r²SCAN gives a Zn atom (neighbours O at 1.92, 2.00 and 2.08 Å; H at 1.69 Å; nearest metal Ga at 2.99 Å; 1.69 Å from the defect) at an O vacancy holding two H (charge 0; as two H on metals; the missing O was bonded to 1 Ga and 2 Zn; nearest metals Zn at 1.5 Å, Zn at 2.7 Å, Zn at 2.8 Å, Zn at 3.5 Å and Ga at 3.5 Å) in InGaZnO4 in the amorphous state (remark: not checked against measurements; a learned potential made the glass; the structure isn't a minimum in HSE06; includes a lasting rearrangement of the glass; with the core hole its sign may differ) an initial-state Zn 1s binding-energy shift (relative to its element's mean in the defect-free film) of 0.45 eV and an initial-state Zn 1s binding-energy shift (relative to the same atom without the defect) of 0.01 eV.